Computed values

Cl5CoHgTl in C2/c
functional: r2SCAN+U+rVV10
net spin moment: 0.00 μB/atom

CaRh3Si2 in P6/mmm
functional: r2SCAN
ρ × λ (worst axis): 32.0 ×10⁻¹⁶ Ω m²

F12MnP2 in P-1
functional: r2SCAN+U+rVV10 shifted to the HSE06 gap
static refractive index n(0): 1.42
electronic dielectric constant: 2.01
index of refraction at 589 nm: 1.42
long-wavelength Δn: 0.002
birefringence value (Δn) at λ = 589 nm: 0.002
constringence: 120

Si4Sr3 in P42/mnm
functional: r2SCAN
average Bader charge of Sr: 1.36 e
average Bader charge of Si: -1.02 e

Fe3Mo in P4/mmm
functional: r2SCAN
ρ × λ (worst axis): 10.7 ×10⁻¹⁶ Ω m²
current spin polarization: 4 %

FeMnZr2 in P4/mmm
functional: r2SCAN
avg. Im ε_inter for λ from 800 to 2500 nm: 23

Cl8Cu2NaZr in P-1
functional: r2SCAN+rVV10
average volume per atom: 23.8 Å³ per atom

La12Rh6Sn in Im-3
functional: r2SCAN
Re ε_r at 633 nm wavelength: -2.9
imaginary permittivity ε″ at 633 nm: 17

Ca2P7Pd12 in P-3
functional: r2SCAN
spectral extent of optical hyperbolicity: 0.00 eV
avg. Im ε_inter for λ from 800 to 2500 nm: 36

Ba3Ag2In in Cmmm
functional: r2SCAN
average volume per atom: 35.7 Å³ per atom

HoK3O9Si3 in Pmn21
functional: r2SCAN
average volume per atom: 16.1 Å³ per atom

IrLiSb in P4/nmm
functional: r2SCAN
unsigned quadrupole coupling constant (QCC) of Sb: 183 MHz
highest Sb NQR frequency: 55.0 MHz

Ba2InSe5Te in Cmc21
functional: r2SCAN+rVV10
mean energy of the filled tellurium 5s states measured from the Fermi level: -11.90 eV
Te 5p orbital occupancy per atom: 3.5
Se 4p orbital occupancy per atom: 4.9
mean energy of the filled selenium 4p states measured from the Fermi level: -2.71 eV

PdPt4Se8 in R-3m
functional: r2SCAN
interband part of Im ε(ω) at a photon energy of 0.5 eV: 18
interband part of Im ε(ω) at a photon energy of 0.75 eV: 27
interband part of Im ε(ω) at a photon energy of 1 eV: 22
interband part of Im ε(ω) at a photon energy of 1.25 eV: 14
interband part of Im ε(ω) at a photon energy of 1.5 eV: 17
interband part of Im ε(ω) at a photon energy of 2 eV: 16

Cr2K2Te6U in C2/m
functional: r2SCAN+rVV10
average volume per atom: 33.2 Å³ per atom

Ba2PdAuSb2 in P-6m2
functional: r2SCAN+rVV10
Ba 5p orbital occupancy per atom: 6.0
mean energy of the filled barium 5p states measured from the Fermi level: -13.38 eV
Pd 4d orbital occupancy per atom: 9.5
mean energy of the filled palladium 4d states measured from the Fermi level: -2.40 eV
Au 5d orbital occupancy per atom: 9.7
mean energy of the filled gold 5d states measured from the Fermi level: -4.59 eV

Cs2UBr4F2 in C2/m
functional: r2SCAN+U
Cs 5p orbital occupancy per atom: 6.0
mean energy of the filled cesium 5p states measured from the valence band edge: -7.56 eV
U 6d orbital occupancy per atom: 1.5
mean energy of the filled uranium 6d states measured from the valence band edge: -3.63 eV
U 5f orbital occupancy per atom: 2.7
mean energy of the filled uranium 5f states measured from the valence band edge: -1.02 eV

LaYSn in I4/mmm
functional: r2SCAN
K_0: 54 GPa

Au8MgPt2 in C2/m
functional: r2SCAN
ρ × λ (worst axis): 12.4 ×10⁻¹⁶ Ω m²

B2Ni7Tm3 in P63/mmc
functional: r2SCAN
formation energy: -0.56 eV per atom

BRbS2 in R-3c
functional: r2SCAN+rVV10
VB1–VB2 splitting: 0.08 eV

CsF6Po in R-3m
functional: r2SCAN
electric field gradient (EFG) V_zz at fluorine nuclei: 15.1 ×10²¹ V/m²
fluorine electric field gradient (EFG) asymmetry parameter: 0.07

Ba8PN3Br4 in R-3m
functional: r2SCAN+rVV10
VB1–VB2 splitting: 0.00 eV

Na2PtBr6 in R-3
functional: r2SCAN+rVV10 shifted to the HSE06 gap
E_onset (direct absorption, α = 1/μm): 2.93 eV
theoretical energy difference ΔE (absorption onset minus band gap): 0.32 eV
E_onset (direct absorption, α = 10/μm): 3.10 eV
direct optical absorption coefficient α at λ = 589 nm: 0.00 per μm
ideal solar cell efficiency η (thickness L = 0.5 μm, direct absorption): 5.0 %

Y8SiAs4S3 in R-3m
functional: r2SCAN
average Bader charge of Y: 1.80 e
average Bader charge of Si: -2.09 e
average Bader charge of As: -1.89 e
average Bader charge of S: -1.57 e

Te2Se in P-3m1
functional: r2SCAN+rVV10
lightness (L*): 98
CIE 1976 a* coordinate: 0.00
yellowness (b*): 0.00
colour coordinate C* (CIELAB): 0.00

NPdZr3 in Cmcm
functional: r2SCAN
spectral extent of optical hyperbolicity: 0.00 eV
avg. Im ε_inter for λ from 800 to 2500 nm: 34

TaFe4Ir in F-43m
functional: r2SCAN
lightness (L*): 82
CIE 1976 a* coordinate: -1
yellowness (b*): 2
colour coordinate C* (CIELAB): 2

Zn4(C2O4)(PO4)2·2H2O in P21/c
functional: r2SCAN+rVV10
bulk/shear modulus ratio: 2.19
longitudinal speed of sound: 5.27 km s⁻¹
transverse acoustic velocity: 2.81 km s⁻¹
mean acoustic wave velocity: 3.14 km s⁻¹
Debye temp.: 435 K
minimum lattice contribution to the thermal conductivity: 1.3 W/mK

ScMn6Sn6 in P6/mmm
functional: r2SCAN
remark: metallic, and in good metals electrons carry most of the heat
bulk/shear modulus ratio: 1.31
longitudinal speed of sound: 4.21 km s⁻¹
transverse acoustic velocity: 2.59 km s⁻¹
mean acoustic wave velocity: 2.85 km s⁻¹
Debye temp.: 320 K
minimum lattice contribution to the thermal conductivity: 0.74 W/mK

Nb3Se6Y in P63/mcm
functional: r2SCAN
electric field gradient (EFG) V_zz at yttrium nuclei: -7.82 ×10²¹ V/m²
yttrium electric field gradient (EFG) asymmetry parameter: 0.00
electric field gradient (EFG) V_zz at selenium nuclei: -3.29 ×10²¹ V/m²
selenium electric field gradient (EFG) asymmetry parameter: 0.92

CrIr6V in P-6m2
functional: r2SCAN
net spin moment: 0.00 μB/atom